Calculated properties

Task: estimate the HSE06 hybrid DFT result for Zr at the La position complexed with an O interstitial in hexagonal La2O3 (charge 0, spin 1/2, about Cs symmetry, nucleus: La with 7 O at 2.37 to 2.71 Å, 2.55 Å from the atom with the most spin, mean of 2 alike) (remark: this charge is never the stable one; the isotropic part lacks core polarization).
Answer: ¹³⁹La Fermi contact hyperfine coupling -11.4 MHz and ¹³⁹La dipolar hyperfine term A_dip (A∥ = A_iso + 2A_dip) 1.16 MHz